DFT results

Q: What does ωB97M-V//ωB97X-D3(BJ) give for the gas-phase ion-pair dissociation e⁻ + AlH$_2$Cl → AlH$_2$⁺ + Cl⁻ + e⁻ (remark: not checked against measurements)?
A: The thermochemical threshold at 0 K is 8.59 eV.

Q: What does CCSD(T)//ωB97X-D3(BJ) give for the gas-phase ion-pair dissociation e⁻ + MoF$_4$Cl$_2$ → MoF$_4$Cl⁺ + Cl⁻ + e⁻ (remark: not checked against measurements; some of this molecule's thresholds have a large triples correction)?
A: The thermochemical threshold at 0 K is 8.02 eV.

Task: estimate the r2SCAN-D4//ωB97X-D3(BJ) result for the gas-phase ion-pair formation e⁻ + ZnEt(OSiMe3) → ZnEt⁺ + OSiMe3⁻ + e⁻ (remark: not checked against measurements).
Answer: thermochemical threshold at 0 K 8.69 eV

Q: What does B2GP-PLYP-D3(BJ)//ωB97X-D3(BJ) give for dissociative electron capture by gaseous RuClBr$_2$ to give RuBr$_2$⁻ and atomic chlorine (remark: not checked against measurements)?
A: The thermochemical threshold at 0 K is -0.23 eV.

Task: estimate the PBE0-D3(BJ)//ωB97X-D3(BJ) result for the gas-phase ion-pair dissociation e⁻ + MoOBr$_2$ → MoOBr⁺ + Br⁻ + e⁻ (remark: not checked against measurements).
Answer: thermochemical threshold at 0 K 8.75 eV

Q: What does B2GP-PLYP-D3(BJ)//ωB97X-D3(BJ) give for the gas-phase dissociative electron attachment e⁻ + SeO2Cl2 → SeOCl2 + O⁻ (remark: not checked against measurements)?
A: The thermochemical threshold at 0 K is 0.76 eV.

Task: estimate the ωB97M-V//ωB97X-D3(BJ) result for the gas-phase ion-pair formation e⁻ + BMe2(NSi2H6) → BMe(NSi2H6)⁺ + CH3⁻ + e⁻ (remark: not checked against measurements).
Answer: thermochemical threshold at 0 K 9.68 eV

Q: What does ωB97M-V//ωB97X-D3(BJ) give for the gas-phase dissociative ionization e⁻ + GaMe3(NHMe2) → GaMe3 + HNMe2⁺ + 2 e⁻ (remark: not checked against measurements)?
A: The thermochemical threshold at 0 K is 9.05 eV.

Q: What does B2GP-PLYP-D3(BJ)//ωB97X-D3(BJ) give for the gas-phase electron–CBrI collision process yielding the CI⁺ fragment ion, a neutral Br atom and 2 free electrons (remark: this method's mean absolute error is over its lab check's limit)?
A: The thermochemical threshold at 0 K is 11.15 eV.

Q: What does CCSD(T)//ωB97X-D3(BJ) give for the gas-phase dissociative electron attachment e⁻ + InHMeCl → InHMe⁻ + Cl (remark: not checked against measurements)?
A: The thermochemical threshold at 0 K is 2.93 eV.

Task: estimate the PBE0-D3(BJ)//ωB97X-D3(BJ) result for the gas-phase dissociative electron attachment e⁻ + AuMe2(PMe3) → AuMe2⁻ + PMe3 (remark: not checked against measurements).
Answer: thermochemical threshold at 0 K -1.37 eV

Task: estimate the ωB97M-V//ωB97X-D3(BJ) result for the gas-phase dissociative ionization e⁻ + P(OMe)3 → P(OMe)2 + OCH3⁺ (rearranged) + 2 e⁻ (remark: not checked against measurements).
Answer: thermochemical threshold at 0 K 11.12 eV

Q: What does r2SCAN-D4//ωB97X-D3(BJ) give for the gas-phase dissociative ionization e⁻ + WHF5 → WF5⁺ + H + 2 e⁻ (remark: not checked against measurements)?
A: The thermochemical threshold at 0 K is 10.94 eV.

Q: What does PBE0-D3(BJ)//ωB97X-D3(BJ) give for the gas-phase ion-pair formation e⁻ + B(NHMe)3 → B(NHMe)2⁺ + NHMe⁻ + e⁻ (remark: not checked against measurements)?
A: The thermochemical threshold at 0 K is 10.05 eV.

Q: What does PBE0-D3(BJ)//ωB97X-D3(BJ) give for CH$_2$ClCH$_2$Cl(g) + e⁻ → CH$_2$Cl⁻(g) + CH$_2$Cl(g) (parent molecule: 1,2-dichloroethane) (remark: not checked against measurements)?
A: The thermochemical threshold at 0 K is 3.05 eV.

Q: What does PBE0-D3(BJ)//ωB97X-D3(BJ) give for the gas-phase electron–CoBr(CO)$_2$ collision process yielding the Co(CO)$_2$⁺ fragment ion, a neutral Br atom and 2 free electrons (remark: not checked against measurements)?
A: The thermochemical threshold at 0 K is 10.25 eV.